Simulation summary

antiperovskite K₃OCl (compare: mixture) was studied in BEEF-vdW against the same mixture, where its energy in BEEF-vdW above the mixture of its competing phases equals 18 meV per atom.

Zr₂Co₃CuSn₂ in #115 was studied in r2SCAN meta-GGA, where its formation energy equals -0.32 eV per atom.

NaLi₅O₃ in #38 (start: r²SCAN) was studied in G₀W₀@r2SCAN, where its least direct gap by G0W0 from r2SCAN equals 7.04 eV and its excess of the least direct gap over the band gap by G0W0 from r2SCAN equals 0.00 eV.

Within r2SCAN+rVV10, Ta₂OsPtSn₂ in #122 is found to have a net magnetic moment of 0.00 μB per atom.

Within G0W0 with the Bethe-Salpeter equation (from r2SCAN), fergusonite YNbO4 in C2/c is found to have an energy of the lowest direct exciton by G0W0 and the Bethe-Salpeter equation of 4.87 eV and a calculated binding energy of the exciton that the optical gap counts of 0.94 eV.

Within r2SCAN meta-GGA, TlGdMg₂O₅ in #63 is found to have a formation energy of -2.48 eV per atom.

NbBeSi in #129 was studied in r2SCAN meta-GGA, where its net magnetic moment equals 0.00 μB per atom.

Within r2SCAN+rVV10, HSI in #4 is found to have a net magnetic moment of 0.00 μB per atom.

CrTcO₄ in #109 was studied in r2SCAN+U (remark: the magnetic order is undecided), where its largest atomic moment equals 2.30 μB, its magnetisation equals 0.19 T, its size of the spin polarisation at Fermi level equals 99 % and its lead of parallel spins over the best other order equals -10 meV per magnetic atom.

Within a study of an altermagnet's splitting in HSE06 (with r2SCAN+U's k-mesh correction), Co2O(SO4) in I41/amd (remark: from a coarse k-mesh) is found to have a mean altermagnetic splitting in HSE06 of 0.055 eV.

Within r2SCAN meta-GGA, cubic BaPtAs is found to have a net magnetic moment of 0.00 μB per atom.

Ca₃SbN in #221 was studied in diffusion Monte Carlo on cohesion (with LDA's fixed nodes, against r2SCAN+rVV10), where its correction by diffusion Monte Carlo to the cohesive energy equals -0.36 eV per atom.